Compound & System & Method & Remark & Result \\
\hline
atomic N adsorbed on hydroxylated monoclinic ZrO2(-111), with 2.3 terminal OH, 2.3 bridging OH and 2.3 H2O per nm² & adsorbate surface density 0.75 × 10¹⁸ m⁻² & r2SCAN+rVV10 & at best metastable, as a reacted form is lower in r2SCAN+rVV10; a bond of the surface opens & net QTAIM charge of the adsorbate -0.55 e; ΔE_vac on adsorption -0.05 eV; absolute Hirshfeld spin moment of the adsorbate 0.57 Bohr magnetons \\
atomic I adsorbed on Al-terminated θ-CuAl2(001) precovered with 6.2 C2H5 per nm² & surface cell area 1.46 nm² & rev-vdW-DF2 & the surface itself rearranges; the layer has a lower arrangement that the search missed & net atoms-in-molecules (AIM) charge of the adsorbate -0.60 e; adsorption-induced work function change 0.18 eV; largest harmonic frequency of the adsorbed species 103 1/cm \\
SiH3SiHSiH3 adsorbed on Si-terminated PtSi(011) (axes b < a < c) precovered with 5.1 F per nm² & 1.58 nm² cell & rev-vdW-DF2 & - & net atoms-in-molecules (AIM) charge of the adsorbate 0.38 e; adsorption-induced work function change -0.24 eV; largest harmonic frequency of the adsorbed species 2189 1/cm \\
adsorbed COOH on the rhodium (211) surface already bearing 1.7 methylcyclopentadienyl groups per square nanometer & surface cell area 1.78 nm² & rev-vdW-DF2 & the layer has a lower arrangement that the search missed & net atoms-in-molecules (AIM) charge of the adsorbate -0.35 e; adsorption-induced work function change 0.14 eV; largest harmonic frequency of the adsorbed species 3516 1/cm \\
Ir(EtCp)(cod) adsorbed on Ir(111) precovered with 3.7 CO per nm² & 1.61 nm² cell, cod: 1,5-cyclooctadiene & rev-vdW-DF2 & - & net atoms-in-molecules (AIM) charge of the adsorbate 0.34 e; adsorption-induced work function change -1.14 eV; largest harmonic frequency of the adsorbed species 3167 1/cm \\
O2 adsorbed on bare ZrN(100) & coverage 0.73 per nm², intact & r2SCAN+rVV10 & the program warned about an electronic state & net QTAIM charge of the adsorbate -1.27 e; work function change upon adsorption 0.64 eV; absolute Hirshfeld spin moment of the adsorbate 0.00 Bohr magnetons \\
iPrOH adsorbed on chlorinated rutile TiO2(110), with 2.6 terminal Cl and 2.6 bridging Cl per nm² & associative (non-dissociative) adsorption at 0.87 nm⁻² & r2SCAN+rVV10 & - & net QTAIM charge of the adsorbate 0.09 e; ΔE_vac on adsorption -0.69 eV \\
Ru(cyclo[CH2CHCHCHCHCH])(CO)3 adsorbed on Ru(10-15) precovered with 5.9 CO per nm² & surface cell area 1.69 nm² & rev-vdW-DF2 & an adsorbate's ring lies on the surface, and has nearly left its metal; an adsorbed state may be short-lived & net atoms-in-molecules (AIM) charge of the adsorbate -0.81 e; adsorption-induced work function change -0.71 eV; largest harmonic frequency of the adsorbed species 3064 1/cm \\
atomic H adsorbed on Al/Rh-terminated RhAl(110) precovered with 15.8 Rh per nm² & 1.01 nm² cell & rev-vdW-DF2 & - & net atoms-in-molecules (AIM) charge of the adsorbate -0.16 e; adsorption-induced work function change 0.01 eV; largest harmonic frequency of the adsorbed species 1071 1/cm \\
SiH3CH3 adsorbed on Si-terminated CoSi2(111) precovered with 1.8 PF3 per nm² & 1.12 nm² cell & rev-vdW-DF2 & - & net atoms-in-molecules (AIM) charge of the adsorbate -0.01 e; adsorption-induced work function change -0.11 eV; largest harmonic frequency of the adsorbed species 3022 1/cm \\
Si2Cl6 on Si-terminated NbSi2(10-12) with 3.3 preadsorbed N(CH3)2 per nm² & surface cell area 1.53 nm² & rev-vdW-DF2 & an adsorbed state may be short-lived & net atoms-in-molecules (AIM) charge of the adsorbate -0.05 e; adsorption-induced work function change 0.12 eV; largest harmonic frequency of the adsorbed species 588 1/cm \\
atomic hydrogen on the Si-terminated (011) surface of IrSi (lattice axes b < a < c), precovered with 2.5 CH2CHCH2 per nm² & surface cell area 1.57 nm² & rev-vdW-DF2 & - & net atoms-in-molecules (AIM) charge of the adsorbate -0.09 e; adsorption-induced work function change -0.03 eV; largest harmonic frequency of the adsorbed species 2086 1/cm \\